Task: estimate the r2SCAN+rVV10 result for the (110) facet of Mn-Au-Ag compound MnAuAg in No. 107 (film 9.4 angstroms in thickness).
Answer: density of states within about 0.2 eV of the Fermi level 0.486 states/eV per atom, spin polarisation near the Fermi level -30.73 % and largest spin moment on one atom 4.425 μB

Task: estimate the r2SCAN result for the (110) facet of Ti-Ta-Mn compound Ti2TaMn3 in No. 123 (film 8.4 angstroms in thickness) (remark: doubtful).
Answer: density of states within about 0.2 eV of the Fermi level 0.808 states/eV per atom, spin polarisation near the Fermi level -50.40 % and largest spin moment on one atom 3.299 μB